Computed values

When gaseous RhCp (name: (cyclopentadienyl)rhodium) is calculated with binary-encounter-Bethe (BEB) theory on G0W0 levels//ωB97X-D3(BJ) (remark: not checked against measurements), the peak electron-impact TICS is 20.8 Å² and the electron energy at the peak of the ionisation cross section is 70 eV.